{"formula": "hydrogenated amorphous silicon carbonitride (SiCN:H) with 39% H (modelled as Si36N22C28H54)", "case": "one CO2 molecule, at one cell's lowest site, centred 1.87 Å from the nearest atom of the undisturbed glass, closest contact O to H 2.57 Å, at rest", "xc": "r2SCAN+rVV10", "remark": "the glass is a bond-switching model; for the intact gas, which may also react with the glass", "harmonic wavenumber ν̃ of the highest-frequency guest mode in a rigid glass matrix [cm-1]": 2400, "2nd highest guest harmonic frequency in the frozen-host approximation [cm-1]": 1350, "3rd highest harmonic frequency of the guest (host atoms fixed) [cm-1]": 630, "ω_harm of the guest (4th highest mode, fixed host) [cm-1]": 630, "ω_harm of the guest (5th highest mode, fixed host) [cm-1]": 140, "ω_harm of the guest (6th highest mode, fixed host) [cm-1]": 100}
{"formula": "two-layer vdW heterostructure stacked AbA BaB with WSe2 beneath H-WSTe (S-W-Te from the bottom)", "case": "site order bottom to top, uppercase = anion, coherently strained layers", "xc": "optB86b-vdW", "remark": "not checked against measurements", "change in electrostatic potential from the bottom vacuum to the top vacuum [mV]": 1353.8, "rigid-layer shear (C) mode frequency [cm-1]": 14.4, "ω_LBM (rigid layers) [cm-1]": 26.9}
{"formula": "H interstitial in a TaN(001)/monoclinic HfO2(001)/TaN(001) stack", "case": "located in the electrode at a distance of 3.3 Å from interface #1, areal concentration 7.5×10¹³ cm⁻²", "xc": "LAK", "remark": "one site in one model; includes a wider rearrangement of the stack; not checked against measurements", "E^f at EF of the metal electrode, vs. H2 molecules [eV]": 0.82}
{"formula": "breakdown of Rh(CH2CHCH2)(CH2CHCH) already adsorbed on rhodium (211) into Rh(CH2CHCH2)* and CH2CHCH*", "xc": "RPBE//rev-vdW-DF2", "remark": "the saddle has no imaginary mode on a rigid slab", "activation barrier relative to the adsorbed reactant [eV]": 0.12}